First-principles data

We ran r2SCAN+rVV10 on pseudomorphic Ni on bare TaC(100) and found that its biaxial misfit strain relative to the film's own fcc (100) plane (tensile positive) is 28.5 % and its misfit strain ε_m, bcc (100) reference at equal volume per atom (tensile positive) is 14.5 %.

When epitaxial Ta strained to the in-plane lattice of Ir(110) is calculated with r2SCAN+rVV10, the biaxial misfit strain relative to fcc (110) at equal atomic volume (tensile positive) is -7.6 %.

We ran r2SCAN+rVV10 on epitaxial Ir strained to the in-plane lattice of Au(110) and found that its biaxial misfit strain relative to the film's own fcc (110) plane (tensile positive) is 7.0 %.

When epitaxial Co strained to the in-plane lattice of Ag(100) is calculated with r2SCAN+rVV10, the misfit strain ε_m, bcc (100) reference at equal volume per atom (tensile positive) is 4.4 %.

When epitaxial Rh strained to the in-plane lattice of Nb(100) is calculated with r2SCAN+rVV10, the biaxial misfit strain relative to the film's own fcc (100) plane (tensile positive) is 23.0 % and the misfit strain ε_m, bcc (100) reference at equal volume per atom (tensile positive) is 9.5 %.

We ran r2SCAN+rVV10 on epitaxial Co strained to the in-plane lattice of Cu(110) and found that its biaxial misfit strain relative to fcc (110) at equal atomic volume (tensile positive) is 2.3 %.

We ran r2SCAN+rVV10 on epitaxial Ir strained to the in-plane lattice of Ag(100) and found that its biaxial misfit strain relative to the film's own fcc (100) plane (tensile positive) is 6.3 %.

We ran r2SCAN+rVV10 on epitaxial Rh strained to the in-plane lattice of Au(111) and found that its biaxial misfit strain relative to the film's own fcc (111) plane (tensile positive) is 8.2 %.

We ran r2SCAN+rVV10 on epitaxial Ti strained to the in-plane lattice of Hf(0001) and found that its biaxial misfit strain relative to the film's own hcp (0001) plane (tensile positive) is 8.8 %.

When an aluminum film strained to the in-plane lattice constant of bare cubic TaN(100) is calculated with r2SCAN+rVV10, the biaxial misfit strain relative to the film's own fcc (100) plane (tensile positive) is 10.0 % and the misfit strain ε_m, bcc (100) reference at equal volume per atom (tensile positive) is -2.0 %.

When a coherent epitaxial Pd layer on the clean θ-TaN(0001) surface with Ta as the outermost substrate layer is calculated with r2SCAN+rVV10, the biaxial misfit strain relative to the film's own fcc (111) plane (tensile positive) is 6.5 %.

We ran r2SCAN+rVV10 on pseudomorphic Hf on clean TiC(100) and found that its biaxial misfit strain relative to fcc (100) at equal atomic volume (tensile positive) is -3.0 %.